- Be4FePb [F-43m]: BEEF-vdW formation energy per atom 0.3 eV atom⁻¹
- UPd2Ge2 [I4/mmm]: rVV10 (remark: not the ground state) D(E) averaged from about 0.2 eV below to about 0.2 eV above E_F 1.337 states/eV per atom, degree of spin polarisation around E_F 45.14 %, maximum spin magnetic moment on a single atom 2.291 Bohr magnetons; vs observed: ordered moment = 2 μB (ThCr2Si2 type, for U)